DFT results

| Formula | Space group | System | Theory | Remark | E_vac − EF [eV] |
|---|---|---|---|---|---|
| Mg2Ga | P6_3/mmc | (0001)-oriented surface, thickness t = 14.4 Å | v2-sregTM | doubtful | 3.85 |